At the r2SCAN+rVV10 level, atomic Cl adsorbed on bare wurtzite ZnO(10-10) (adsorbate surface density 0.75 × 10¹⁸ m⁻²) (remark: not checked against measurements; a self-trapped state could be lower; the gap nearly closes, so it's sensitive to the cell and method) shows an adsorption energy (negative if bound) of -2.15 eV and an adsorption energy (against half a free Cl2 molecule) of -0.84 eV.
At the PBEsol on HSE06 geometries level, In_Hf in m-hafnium oxide (charge 0, spin 1/2, about C1 symmetry, nucleus: Hf with 7 O at 2.03 to 2.27 Å, 4.68 Å from the atom with the most spin) (remark: a lower, rearranged state exists; the isotropic part lacks core polarization) shows an isotropic ¹⁷⁷Hf hyperfine coupling a of 9.20 MHz and an axial ¹⁷⁷Hf hyperfine coupling b (A∥ = a + 2b) of 1.06 MHz.
According to r2SCAN-D4//ωB97X-D3(BJ), the gas-phase EI fragmentation Si₂H₄ + e⁻ → [SiH₂]⁺ + SiH₂ + 2e⁻ (parent molecule: disilene) (remark: not checked against measurements) has a thermochemical threshold energy at 0 K of 11.86 eV.
According to r2SCAN+rVV10 on rescaled rev-vdW-DF2 geometries, Ru(101̄0) with one Ru atom 0.7 Å below the surface replaced by Zn (remark: the same calculation in rev-vdW-DF2 missed its lab check on pure metals) has a substitution energy (Zn taken from solid Zn, Ru returned to solid Ru) of -0.54 eV and a segregation energy (from the like site 4.6 Å deep, negative if this site is favored) of -0.97 eV.
At the r2SCAN+rVV10 level, NH on S's site in free-standing monolayer 1T-HfS2 (remark: such values missed their lab check) shows a transition level above valence band (+2/0) of -0.73 eV, a transition level below conduction band (+2/0) of 2.36 eV and a transition level relative to the vacuum level (+2/0) of -7.44 eV.
According to scalar-relativistic ωB97M-V, the isolated neutral Be–Kr diatomic system (zero of energy at infinitely separated atoms, lowest electronic state obtained) (remark: not checked against measurements) has an interaction energy (0.8 Å apart) of 89.81 eV, an interaction energy (0.9 Å apart) of 61.13 eV, an interaction energy (1 Å apart) of 41.63 eV, an interaction energy (1.1 Å apart) of 28.26 eV, an interaction energy (1.2 Å apart) of 19.21 eV and an interaction energy (1.3 Å apart) of 13.15 eV.
According to r2SCAN, oxygen vacancy with incorporated sulfur near the interface of amorphous SiO₂ on amorphous InGaZnO₄, model 2 (z = 0.5 Å into amorphous InGaZnO₄, with z = 0 at interface 1) (remark: one site in one model; includes a wider rearrangement of the stack; a lower structure may be missing; not checked against measurements) has a passivation reaction energy (negative if exothermic) exchanging atoms with orthorhombic S8 (Fermi level at mid-gap of amorphous InGaZnO4) of -0.22 eV and a passivation reaction energy (negative if exothermic) from H2S, releasing H2 (Fermi level at mid-gap of amorphous InGaZnO4) of 0.06 eV.
According to ωB97M-V/C-PCM//B3LYP-D4, Si–O bond cleavage by aqueous F⁻ in the low-k organosilicate cluster model Si(CH₃)₂(OH)-OSiH₃ (with 3 extra explicit water molecules and 1 M etchant, via an associative route) (remark: this method missed its lab check) has a Gibbs energy of the reactant complex relative to the separated reactants (25 °C) of 26.8 kJ/mol, a Gibbs energy of the first transition state relative to the separated reactants (Si-F forms, 25 °C) of 62.6 kJ/mol, a Gibbs energy of the intermediate relative to the separated reactants (adduct, 25 °C) of 61.5 kJ/mol, a Gibbs energy of the second transition state relative to the separated reactants (Si-O breaks, 25 °C) of 73.6 kJ/mol and a Gibbs energy of the product complex relative to the separated reactants (25 °C) of 35.7 kJ/mol.